Simulation summary

crystal  system  theory  remark  O 1s binding energy shift in the initial-state approximation, relative to the O mean in the pristine film [eV]  initial-state O 1s core-level shift (CLS) from the same atom's binding energy in the pristine structure [eV]
low-density amorphous InGaZnO4 (5.24 g/cm³)  O atom (bonded to 2 In, 1 Ga and 1 Zn; to 2 In and 1 Zn without the defect; 3.40 Å from the defect) at an O vacancy (charge +2; the missing O was bonded to 1 In, 1 Ga and 1 Zn; nearest metals Zn at 2.2 Å, Ga at 3.0 Å, Zn at 3.4 Å, In at 3.4 Å and Zn at 3.4 Å)  DFT-r2SCAN  not checked against measurements; a learned potential made the glass; the structure isn't a minimum in HSE06; includes a lasting rearrangement of the glass; without the cell's charged background, about 0.2 eV higher per unit of positive charge; with the core hole its sign may differ  -0.06  0.79
non-crystalline In–Ga–Zn oxide with [In]:[Ga]:[Zn] = 4:2:3  O atom (bonded to 1 Ga and 2 Zn; 3.97 Å from the defect) at interstitial H (charge -1; as H on metal; nearest metals Zn at 1.8 Å, In at 1.9 Å, Zn at 3.0 Å, Zn at 3.1 Å and In at 3.2 Å)  DFT-r2SCAN  not checked against measurements; a learned potential made the glass; usually not the lowest form at this charge; without the cell's charged background, about 0.2 eV higher per unit of positive charge; with the core hole its sign may differ  -0.43  -0.15